Simulation summary

According to r²SCAN, a (105) slab of NdCo2B2 (No. 139) (no spin) has a work function of 3.1 eV.
According to r²SCAN, the (100) surface of ThPt2Zn4 (P42/mnm) has a work function of 3.2 eV.
According to PBEsol, a (112) slab of Sr5Tl3 (No. 140) has a work function of 2.6 eV.
At the r2SCAN+rVV10 level, a (130) slab of HfTi2O (No. 65) shows a work function of 4.5 eV.
According to r²SCAN, a (102) slab of LaNi2SbAs (No. 129) (no spin) has a work function of 3.9 eV.
According to r²SCAN, a (101) slab of Ca6Ag2Hg (No. 71) has a work function of 3.1 eV.
According to r²SCAN, a (102) slab of Hf2Ti3Ge4 (No. 14) has a work function of 4.1 eV.
At the PBEsol level, a (001) slab of LaScSb (No. 139) shows a work function of 2.5 eV.
At the r²SCAN level, a (101) slab of Pd13B2 (No. 2) shows a work function of 4.6 eV.
According to r2SCAN+rVV10, a (10-1) slab of NbSe3 (No. 11) has a work function of 5.0 eV.
At the r2SCAN+rVV10 level, a (100) slab of CuHg2Te3 (No. 44) shows a work function of 5.3 eV.
According to r²SCAN, a (010) slab of Zr2Cu2Si3 (No. 63) has a work function of 4.4 eV.
At the r2SCAN+U+rVV10 level, a (110) slab of FeVSbO6 (No. 102) shows a work function of 5.7 eV.
At the r²SCAN level, a (10-10) slab of V2AlN (No. 194) shows a work function of 4.0 eV.
At the r²SCAN level, a (100) slab of Zr3TaSi2 (No. 42) shows a work function of 4.3 eV.
At the r²SCAN level, the (001) surface of Ti6Co7Ga16 (I4/mmm) shows a work function of 4.5 eV.
According to vdW-DF-cx, the (0001) surface of PtTe (R-3m) has a work function of 4.7 eV.
According to r²SCAN, a (102) slab of FeCoSi2 (No. 4) has a work function of 4.6 eV.
At the PBEsol level, a (010) slab of Nb2VC2 (No. 12) shows a work function of 4.2 eV.
According to r²SCAN, a (105) slab of Cu4AgZn5 (No. 123) has a work function of 4.8 eV.
At the r²SCAN level, a (123) slab of Y3Cu2Ga9 (No. 71) shows a work function of 4.2 eV.
At the r2SCAN+rVV10 level, the (103) surface of SrPd2Bi2 (P21/m) shows a work function of 3.9 eV.
At the r²SCAN level, a (01-12) slab of Mg18Zn8WO27 (No. 166) shows a work function of 2.3 eV.
According to r²SCAN, the (01-12) surface of Li2CuAl2 (R-3m) has a work function of 3.3 eV.